First-principles data

Q: What does rev-vdW-DF2 give for orthorhombic WMoSTe<sub>3</sub> in Imm2 (-3% biaxial strain parallel to (010))?
A: The distance from W to its farthest first-shell neighbor is 2.722 Å and the ε<sub>zz</sub> (z normal to the (010) plane) is 1.768 %.

Task: estimate the PBE+D3(BJ) result for monoclinic WMo<sub>3</sub>Te<sub>8</sub> in Pm (+1% biaxial strain parallel to (001)).
Answer: distance from W to its farthest first-shell neighbor 2.891 Å and ε<sub>zz</sub> (z normal to the (001) plane) -0.927 %